Calculated properties

Within optB88-vdW//r2SCAN+rVV10, the reaction N-H* + HfI4 → N-HfI3* + HI on OH/NH-covered β-Si₃N₄(0001), with 6.0 OH nm⁻² and 6.0 NH nm⁻² (1.50 nm² cell) (remark: r2SCAN+rVV10 missed its lab check on barriers; other bonds change too; the saddle may be that of another motion; the slab has a lower form) is found to have an energy of the transition state with respect to the separated reactants of 0.69 eV.
Within r2SCAN+rVV10, the reaction O-H* + RuCpEt(CO)2 → O-RuEt(CO)2* + CpH (RuCpEt(CO)2 = dicarbonyl(cyclopentadienyl)(ethyl)ruthenium) at a full inhibitor layer of (dimethylamino)trimethylsilane (bound by SiMe3(NMe2) + H* → SiC3H9* + C2H7N; 2.8 per nm²), less one molecule per cell, on OH-terminated amorphous SiO₂ (4.1 OH nm⁻²) (1.45 nm² cell) (remark: not checked against measurements; one patch of a glass that a learned potential made; the slab has a lower form) is found to have an energy of the transition state with respect to the separated reactants of 1.00 eV, an energy barrier with respect to the adsorbed state of 1.70 eV, a transition-state destabilization by the inhibitor (positive if raised), inhibited minus uninhibited surface at their respective best sites of 0.51 eV, an energy of the adsorbed products relative to the separated reactants of 0.57 eV and a ΔE_rxn (separated reactants → separated products) of 1.44 eV.